Calculated properties

compound	case	functional	remark	shortest distance from the molecule's Mo to the surface's W [Å]	shortest distance from the molecule's O to the surface's W [Å]	shortest distance from the molecule's Br to the surface's W [Å]	elongation of the molecule's most stretched Mo-Br bond on adsorption [%]	net Bader charge of the adsorbed molecule [e]
bare W(110)	MoO2Br2 adsorbed, 1.13 nm² cell	r²SCAN+rVV10	a lower, reacted state exists	2.49	1.97	2.70	18	-1.89